| Compound | Case | Method | Remark | Log10 of the uptake rate on Mo(110) over that on Si3N4 (150 °C) | Log10 of the uptake rate on Mo(110) over that on Si3N4 (250 °C) | Log10 of the uptake rate on Mo(110) over that on Si3N4 (350 °C) |
|---|---|---|---|---|---|---|
| bare Mo(110) versus amorphous Si3N4 with 4.3 NH2 and 4.3 NH per nm² | initial uptake of Mo(CO)6 after the inhibitor trimethoxy(phenyl)silane (100 Pa; a full layer wherever it stays), P_prec = 10 Pa | transition-state theory on r2SCAN+rVV10 (no better than guessing on published processes) | this method missed its lab check on sticking probabilities; first steps on ideal surfaces, not a film's selectivity; one patch of a glass that a learned potential made; the slab has a lower form; this approach missed its lab check on selectivity; uptake on Mo(110) is rough | 11.8 | 10.3 | 9.3 |